Simulation summary

Task: estimate the hybrid DFT (HSE06) result for SrNbNO2 (Ima2) (under 5 GPa).
Answer: maximum first-shell O–neighbour separation r_max 1.997 Å and ΔV/V_0 -3.288 %